Within ωB97M-V//r²SCAN+rVV10, the reaction Y* + 3 F* + 2 HI(g) → Y vacancy + YFI2(g) + 2 HF(g) at a top Y atom (originally bonded to 8 F) on (010) surface of YF3 (1.66 nm² slab cell) (remark: r2SCAN+rVV10 missed its lab check on which materials etch) is found to have an overall reaction energy per atom removed of 6.78 eV.
An In atom (bonded to 5 O; 3.55 Å from the defect) at an O vacancy holding one H (charge -1; as H on metal; the missing O was bonded to 2 In and 1 Ga; nearest metals Ga at 1.9 Å, In at 2.2 Å, In at 2.3 Å, In at 3.0 Å and In at 3.6 Å) in amorphous indium gallium oxide with an atomic In:Ga ratio of 2:1 was studied in r2SCAN (remark: not checked against measurements; a learned potential made the glass; it may ionize in a larger cell; metals trap two of the electrons, and in HSE06 such forms are almost never as stable as charge +1; includes a lasting rearrangement of the glass; without the cell's charged background, about 0.2 eV higher per unit of positive charge; with the core hole its sign may differ), where its In 1s binding energy shift without final-state effects, relative to the In average in the defect-free film equals -0.33 eV and its In 1s BE shift (initial state only, same atom, defective minus pristine) equals -0.30 eV.